r2SCAN run on trigonal Cd4Hg2S5Se (P3m1), Bi_Hg (next to 1 S and 3 Se), 1 of 6 replaced (remark: doubtful) finished: substitution energy = 1.0 eV
MACE-MPA-0 (machine-learned potential) run on tetragonal TaRuPd2 (P4/mmm), Fe_Ru, 1 of 8 replaced finished: substitution energy = 0.4 eV
PBEsol run on trigonal KRhTe2 (P-3m1), Co_Rh, 1 of 9 replaced finished: substitution energy = 0.8 eV
optB88-vdW run on rhombohedral Mg3Zn4Se7 (R3m), S_Se (site 7 of 7), 1 of 21 replaced (remark: doubtful: it includes the strain energy of another functional's geometry) finished: substitution energy = -0.6 eV
r²SCAN+D3(BJ)-ATM run on tetragonal Mg2ScZn (I4/mmm), Ta_Sc, 1 of 10 replaced (remark: doubtful) finished: substitution energy = 1.7 eV
MS0 run on In7AlAs5Sb3 (Pm), P substituting for Sb (site 1 of 3), 1 in 6 (remark: doubtful: it includes the strain energy of another functional's geometry) finished: substitution energy = -0.2 eV
PET-OMat-S (machine-learned potential) run on MnS (Cmc21), N substituting for S, 1 in 16 (remark: doubtful) finished: substitution energy = 2.9 eV
PET-OMAD-S+D3(BJ) (machine-learned potential) run on LaAlTe2 (Pm), Bi substituting for Te (next to 1 Al), 1 in 12 finished: substitution energy = 1.4 eV
r2SCAN run on orthorhombic Cd2HgZnSe4 (Amm2), Al_Cd, 1 of 8 replaced finished: substitution energy = 0.2 eV
vdW-DF2 run on cubic titanium(IV) sulfide, P_Ti, 1 of 16 replaced (remark: doubtful: it includes the strain energy of another functional's geometry) finished: substitution energy = 4.9 eV
MACE-MPA-0 (machine-learned potential) run on Nb2MoVS8 (P-6m2), P substituting for S (site 2 of 4), 1 in 24 (remark: doubtful: it includes the strain energy of another functional's geometry) finished: substitution energy = 1.3 eV
PET-OMat-S (machine-learned potential) run on monoclinic Ga5Al3N6P2 (Cm), Ge_P (next to 3 Al and 1 Ga), 1 of 4 replaced finished: substitution energy = 2.4 eV
optPBE-vdW run on HfTiSSe3, Ga_Ti in a sheet, 1 of 6 replaced (remark: doubtful: it includes the strain energy of another functional's geometry) finished: substitution energy = 2.8 eV
r²SCAN+SOC run on rocksalt indium(III) phosphide, Te_In, 1 of 27 replaced finished: substitution energy = 0.8 eV
HSE06 run on MnFe3B4 (Pmm2), Cu substituting for Fe (site 3 of 3), 1 in 12 (remark: doubtful: it includes the strain energy of another functional's geometry) finished: substitution energy = 1.7 eV
PBEsol run on rocksalt scandium monosulfide, In_Sc, 1 of 27 replaced finished: substitution energy = 4.0 eV